| Crystal | System | Functional | r_Al–N (bond formed during the reaction) [Å] | Aluminum-nitrogen bond order from Mayer analysis for the bond that the reaction forms |
|---|---|---|---|---|
| the reactant complex of the gas-phase ligand exchange Nb((CH3)3CN)(N(CH3)2)3 + AlH(CH3)2 → NbH((CH3)3CN)(N(CH3)2)2 + Al(N(CH3)2)(CH3)2 | singlet | ωB97X-D3(BJ) | 3.74 | 0.00 |